## orthorhombic BaHfO6PbZr [Pmmm]
DFT-PBEsol results
remark: doubtful
orientationally averaged effective hole mass (harmonic average): 1.633 m_0

## monoclinic AsB3GaN3 [Cm], isolated sheet, 1-layer
DFT (r2SCAN) results
remark: doubtful
ionization potential: 3.36 eV